r2SCAN+SOC gives conduction-band electrons in SrGa$_{2}$Se$_{2}$S$_{2}$ (No. 66) a maximum PF/τ at 300 K of 5.3 ×10¹⁰ W/(m K² s), a maximum PF/τ at 600 K of 17 ×10¹⁰ W/(m K² s) and a maximum PF/τ at 900 K of 29 ×10¹⁰ W/(m K² s).